Computed values

gaseous IF5 (name: iodine pentafluoride) was studied in ωB97M-V//ωB97X-D3(BJ), where its F 2p component of the MO emptied upon vertical ionization equals 66 %, its I 5s component of the MO emptied upon vertical ionization equals 16 %, its I 5p component of the MO emptied upon vertical ionization equals 16 % and its rms radius of the orbital vacated by ionization without geometry relaxation equals 1.8 Å.